YAu2Sn in I4/mmm by GGA-PBEsol -> ab-plane ρ × λ 11.94 10⁻¹⁶ Ω m², bulk resistivity × MFP, c direction 11.93 10⁻¹⁶ Ω m²
GaHf2N in R3m, at 7.5 GPa by GGA-PBEsol -> ab-plane ρ × λ 13.56 10⁻¹⁶ Ω m², bulk resistivity × MFP, c direction 21.69 10⁻¹⁶ Ω m²
GaZn2Zr in P4/mmm by GGA-PBEsol -> ab-plane ρ × λ 14.11 10⁻¹⁶ Ω m², bulk resistivity × MFP, c direction 18.65 10⁻¹⁶ Ω m²
PdPtTi in P63/mmc by GGA-PBEsol -> ab-plane ρ × λ 11.65 10⁻¹⁶ Ω m², bulk resistivity × MFP, c direction 8.333 10⁻¹⁶ Ω m², ν (Hill average) 0.376, longitudinal sound speed in the polycrystalline material 4.712 km/s, shear sound speed (polycrystalline) 2.098 km/s, elastic-constant Debye temperature TD 285.3 K
InPdZr2 in P4/mmm by r2SCAN+D3(BJ) -> ab-plane ρ × λ 11.52 10⁻¹⁶ Ω m², bulk resistivity × MFP, c direction 13.58 10⁻¹⁶ Ω m²
LaPt2Zn3 in P6/mmm by GGA-PBEsol -> ab-plane ρ × λ 18.04 10⁻¹⁶ Ω m², bulk resistivity × MFP, c direction 6.043 10⁻¹⁶ Ω m², ν (Hill average) 0.336, longitudinal sound speed in the polycrystalline material 4.101 km/s, shear sound speed (polycrystalline) 2.040 km/s, elastic-constant Debye temperature TD 261.6 K
MoGa2Al in I4/mmm by r²SCAN -> ab-plane ρ × λ 12.56 10⁻¹⁶ Ω m², bulk resistivity × MFP, c direction 7.506 10⁻¹⁶ Ω m²
Cu2MgRh in I-4m2, on the lattice of MgAgCu2 by r²SCAN -> ab-plane ρ × λ 10.57 10⁻¹⁶ Ω m², bulk resistivity × MFP, c direction 10.11 10⁻¹⁶ Ω m²
AgAlCu2 in P4mm by SG4 -> ab-plane ρ × λ 8.174 10⁻¹⁶ Ω m², bulk resistivity × MFP, c direction 8.616 10⁻¹⁶ Ω m²
CaNi2Si in R-3m by r²SCAN -> ab-plane ρ × λ 6.827 10⁻¹⁶ Ω m², bulk resistivity × MFP, c direction 56.01 10⁻¹⁶ Ω m²
CuLaTe in P-6m2, on the lattice of LaPdTe by SG4 -> ab-plane ρ × λ 78.03 10⁻¹⁶ Ω m², bulk resistivity × MFP, c direction 67.87 10⁻¹⁶ Ω m²
AgSnZr in I4mm, on the lattice of ZrAgAl by r²SCAN -> ab-plane ρ × λ 10.55 10⁻¹⁶ Ω m², bulk resistivity × MFP, c direction 22.57 10⁻¹⁶ Ω m²